1. the seventh intermediate in the aqueous cleavage of the Si-N bond of Si(NH2)F2-NHSiH3 (a cluster model of silicon nitride) by water (helped by H3PO4), 3 further explicit waters, etchant at 1 mol/L, associative path; at this point: adduct: ωB97M-V/SMD//B3LYP-D4 Si-N Wiberg bond order (bond to the leaving group) 0.44, intrinsic atomic orbital charge on the central Si 1.88 e, intrinsic atomic orbital charge on the leaving N -0.92 e